First-principles data

clean W(100) surface, recoil ejection of W from the surface, kick along the outward normal to the W atom, which has 9 W-W bonds to the surface and is outermost, 0.80 nm² cell at 0 K, one trajectory after a recoil of 8.911 eV | r2SCAN molecular dynamics | mag. moment on the W (atomic spheres, 192.06 fs): 4.43 μB | mag. moment on the W (atomic spheres, 246.06 fs): 4.53 μB